Simulation summary

O-Si⁴⁺-O pathway for silicon migration in Si(001)/SiO2 with interface roughness (at the interface, around site 30, θ(Si-O-Si) = 160° and 135°) by hybrid DFT (HSE06) -> formation energy relative to the atom in crystalline Si 4.10 eV